| Compound | Space group | System | Theory | Remark | eQV_zz/h at the ⁷⁵As nucleus [MHz] | Quadrupole asymmetry parameter | Voronoi atomic spin population ρ [electrons] | Spin-up minus spin-down s occupation in the atom's PAW sphere [electrons] | p-projected spin magnetization within the atom's PAW sphere [electrons] | d-projected spin magnetization within the atom's PAW sphere [electrons] |
|---|---|---|---|---|---|---|---|---|---|---|
| α-quartz SiO2 | P3221 | Al on Si's site next to As on Si's site, charge -1, spin 1/2, about C1 symmetry, nucleus: As with 4 O at 1.69 to 1.85 Å, part of the defect and with the most spin | HSE06 | this charge is never the stable one | -120 | 0.11 | 0.407 | 0.165 | 0.100 | 0.012 |